GGA-PBEsol run on Fe₃Si₄ [I4/mmm] finished: isotropic aggregate VS = 3.583 km/s, Debye temperature derived from elastic moduli = 542.0 K
B3PW91 run on Cd₂InAl₃O₈ [R-3m], using the Zn₂InAl₃O₈ cell parameters finished: computed Eg (direct) = 4.626 eV
SevenNet-l3i5 (machine-learned potential) run on In₃Ga₃AlSb₇ [R3m] finished: lowest zone-center optical phonon frequency (negative if imaginary) = 18.39 cm-1
B3LYP run on Ga₃AlP₂Sb₂ [Cmm2], +4.5% [001] uniaxial strain, lateral dimensions fixed finished: computed Eg (direct) = 0.833 eV, total energy per atom referenced to zero strain = 15.76 meV/atom, σ_uniaxial (tensile > 0) = 4.306 GPa
OFR2 run on ZnAlPTe [R3m] finished: effective mass of electrons = 0.35 m0
optB88-vdW run on Hg₇STe₆ [R-3m] (remark: doubtful) finished: electronic DOS in a window of about ±0.4 eV centered on the Fermi energy = 0.454 states/eV per atom
PET-OMat-S (machine-learned potential) run on Li₃TaTe₄ [P-43m] finished: enthalpy of formation = -0.68 eV/atom
rVV10 run on Hf2Ti2CN3 [Pmm2] finished: electronic DOS in a window of about ±0.2 eV centered on the Fermi energy = 0.372 states/eV per atom
MACE-MPA-0+D3(BJ) (machine-learned potential) run on HgMgZnS₂Se [Pm] finished: bulk modulus = 57 GPa
HSE run on ZrGaIn₂ [I4/mmm] finished: volume per atom = 20.6 Å3/atom
optB88-vdW run on LiAuTe [F-43m] finished: volume per atom = 23.8 Å3/atom
r²SCAN run on Cu₂MgIn₂Se₅ [Cm] finished: volume per atom = 24.9 Å3/atom